First-principles data

crystal; space group; system; functional; result
C15 HfW2; Fd-3m; -; PBEsol; "Poisson's ratio (Hill average) 0.318; longitudinal speed of sound in a polycrystal 4.670 km/s; transverse speed of sound in a polycrystal 2.415 km/s; elastic Debye temperature 307.9 K"
Cu2HgSiS3Se; Cm; -; r2SCAN; bulk modulus 76 GPa
ordered In0.4Ga0.6P0.8As0.2; Cm; -; r2SCAN; formation energy -0.43 eV/atom
MgAg2MnO4; P2/m; -1.5% biaxial strain in the (001) plane; HSE06; volume 11.6 Å³/atom